Within BLYP, the (010) surface of Ti2VSi3 [Amm2] (7.5 Å film) (remark: doubtful: it includes the strain energy of another functional's geometry) is found to have a γ_surf of 1.44 J/m².

Within PBEsol, the (110) surface of MgY2Sc [P4mm] (9.9 Å film) is found to have a γ_surf of 1.05 J/m².

Within PET-OMAD-S (machine-learned potential), the (100) Au3InAl surface [P21/m] (10.8 Å thick film) (remark: doubtful: the cells may differ in a second way, such as a distortion that only some of them made, so their differences needn't come from the stated change) is found to have a γ_surf of 0.69 J/m².

The (010) surface of Sc6Ge2PTe3 [C2/m] (11.8 Å film) was studied in r2SCAN+D3(BJ)-ATM+SOC, where its γ_surf equals 1.42 J/m².